DFT results

Q: What does DFT-r2SCAN give for HfNi5Pt5ZnAl8 (space group I-4)?
A: The volume is 13.6 Å³/atom.

Task: estimate the DFT-HSE06 result for GdAcUO6 (space group P2_1/m).
Answer: calculated band gap 3.16 eV

Task: estimate the r2SCAN+rVV10 result for Sn(SO4)F2 (space group P21/c).
Answer: density-of-states mass of the electrons 0.73 mₑ, density-of-states mass of the holes 4.71 mₑ, electrons' least distance to the next band, among the states near their edge 0.53 eV, electron mass in the lightest direction 0.57 mₑ, electron mass in the heaviest direction 0.91 mₑ and distance from the electrons' edge to the other spin's 0.00 eV

Q: What does r2SCAN+D4 give for CuAl2O3(OH) (space group P2_1/c)?
A: The density is 4.32 g/cm³ and the energy above competing phases is 16 meV/atom.

Q: What does r2SCAN+rVV10 give for In2Ge2TeSe (space group R3m)?
A: The calculated band gap is 0.09 eV.

Task: estimate the DFT (LDA) result for Ti2W5N8 (space group Cmmm).
Answer: formation energy -0.78 eV/atom

Q: What does r2SCAN+rVV10 give for the (100) face of SrSn2Se5 (space group Pbam)?
A: The surface energy is 0.39 J/m2.

Q: What does DFT-r2SCAN give for Al3GeS2 (space group P3m1)?
A: The calculated band gap is 0.00 eV.